DFT results

| Crystal | Case | Functional | Result |
|---|---|---|---|
| adsorbed H atom on ScSi(010) with Sc termination | axes c < a < b, the most weakly bound atom of an adsorbed layer of 10.3 H atoms/nm² (6 per cell), with the others left on the surface, most stable site | rev-vdW-DF2 | vertical offset of H above the highest atoms of the clean substrate 0.64 Å; d$_{min}$(H–Si) 1.73 Å; d$_{min}$(H–Sc) 2.10 Å; distance from H to its nearest H neighbor in the adlayer 2.42 Å; atoms-in-molecules (AIM) charge of hydrogen -0.61 e |
| subsurface interstitial H under the Ru(10-11) surface | 1.5 H atoms/nm², most stable site up to 2.15 Å deep | rev-vdW-DF2 | vertical offset of H above the highest atoms of the clean substrate -2.10 Å; d$_{min}$(H–Ru) 1.88 Å; atoms-in-molecules (AIM) charge of hydrogen -0.15 e |
| interstitial H in the W(100) subsurface | 1.2 hydrogen atoms per nm², in the most stable of the sites lying 2.15 to 4.3 Å under the surface | rev-vdW-DF2 | vertical offset of H above the highest atoms of the clean substrate -3.79 Å; d$_{min}$(H–W) 1.84 Å; atoms-in-molecules (AIM) charge of hydrogen -0.51 e |
| H at a subsurface interstitial site of FM Ni(111) | least strongly bound atom of the H adlayer (14.7 nm⁻², 7 per cell), lowest-energy site at a depth of up to 2.15 Å, other adatoms remaining on the surface | rev-vdW-DF2 | vertical offset of H above the highest atoms of the clean substrate -0.88 Å; d$_{min}$(H–Ni) 1.74 Å; distance from H to its nearest H neighbor in the adlayer 2.40 Å; atoms-in-molecules (AIM) charge of hydrogen -0.17 e; change in the slab's total magnetization -3.7 μB |